Al (aluminium) in No. 225, S bound to a monovacancy, equilibrated vacancies, P_S2 = 1 bar, provided no compound phase forms by PBEsol on rescaled r²SCAN geometries (remark: not checked against measurements; beyond the dilute limit, so only a formal value) => log₁₀ solubility of S (S/host atomic ratio) at 100 °C 1.5, log₁₀ solubility of S (S/host atomic ratio) at 400 °C -0.5, log₁₀ solubility of S (S/host atomic ratio) at 800 °C -1.4
VSi2 (vanadium disilicide) in No. 180, interstitial S atom, at 1 bar S2, assuming no compound formation by PBEsol on rescaled r²SCAN geometries (remark: not checked against measurements) => log₁₀ solubility of S (S/host atomic ratio) at 100 °C -63.5, log₁₀ solubility of S (S/host atomic ratio) at 400 °C -37.7, log₁₀ solubility of S (S/host atomic ratio) at 800 °C -25.6
MoSi2 in I4/mmm, interstitial S, under 1 bar of S2, if no compound forms by r²SCAN+rVV10 on rescaled r²SCAN geometries (remark: not checked against measurements) => log₁₀ solubility of S (S/host atomic ratio) at 100 °C -82.7, log₁₀ solubility of S (S/host atomic ratio) at 400 °C -48.0, log₁₀ solubility of S (S/host atomic ratio) at 800 °C -31.8